Simulation summary

Task: estimate the transition-state theory on rev-vdW-DF2//r2SCAN+rVV10 result for the reaction O-[C3H9Si]* + HfCl4 → O-HfCl3* + [C3H9Si]Cl at a full inhibitor layer of (dimethylamino)trimethylsilane (bound by SiMe3(NMe2) + H* → SiC3H9* + C2H7N; 2.8 per nm²) on a-SiO$_{2}$ with a surface OH coverage of 4.1 per nm² (lateral cell area 1.45 nm², under 10 Pa of gas) (remark: not checked against measurements; one patch of a glass that a learned potential made; the slab has a lower form; with estimated vibrations).
Answer: log10 of net reaction events per site per second at 150 °C, disregarding competing reactions -15.1, log10 of net reaction events per site per second at 250 °C, disregarding competing reactions -12.4 and log10 of net reaction events per site per second at 350 °C, disregarding competing reactions -10.6